Computed values

[revPBE] hexagonal diamond (C), (10-10) facet, H-passivated thin film, t = 4.4 Å: calculated minimum direct band gap = 2.519 eV [expt.: bulk C (diamond, Fd-3m): smallest direct gap 7.3 eV]
[r²SCAN] α-cristobalite-like CO2, (100) facet, film thickness 6.0 Å: calculated minimum direct band gap = 5.476 eV
[PBE+D3(BJ)] BiSb3Se3Te3 (Pm, no. 6), sheet, 1L: calculated minimum direct band gap = 0.955 eV
[HSE06@PBE] SnF4 (I4/mmm, no. 139): calculated minimum direct band gap = 5.688 eV
[HSE06@PBE] fergusonite YNbO4 (C2/c), (110) surface, 4.8 Å film: calculated minimum direct band gap = 5.860 eV [expt.: bulk YNbO4 (C2/c): optical gap 4.3 eV (luminescence excitation spectrum)]
[RPBE] rutile GeO2 (P42/mnm, no. 136), (100) facet, film thickness 6.6 Å: calculated minimum direct band gap = 2.691 eV [expt.: bulk GeO2 (rutile, P42/mnm): band gap 4.6 eV]
[PBEsol+D3(BJ)] ordered InSe0.75S0.25 (Pm, no. 6), sheet, 1L: calculated minimum direct band gap = 1.754 eV
[HSE06@PBE] ordered In0.5Al0.5N (R3m, no. 160), (11-20) facet, film thickness 8.3 Å: calculated minimum direct band gap = 1.893 eV [expt.: In0.5Al0.5N (alloy, wurtzite, P63mc): optical gap 2.56 eV (film, sputtered on sapphire, degenerate n-type 10^20-10^21 cm-3, Burstein-Moss shifted)]
[PW91] wurtzite ZnO, (10-10) facet, film thickness 5.7 Å: calculated minimum direct band gap = 1.541 eV [expt.: bulk ZnO (adamantine, P63mc): band gap 3.3 eV (300 K)]
[HSE06@PBE] beta-GaS, sheet, 1L: calculated minimum direct band gap = 3.697 eV [expt.: bulk GaS (hexagonal, P63/mmc): smallest direct gap 3.05 eV]
[HSE06@PBE] HfSnO3 (R-3, no. 148), sheet, 1L: calculated minimum direct band gap = 5.006 eV
[r²SCAN] Zn2PBr (R3m, no. 160), sheet, 1L: calculated minimum direct band gap = 0.756 eV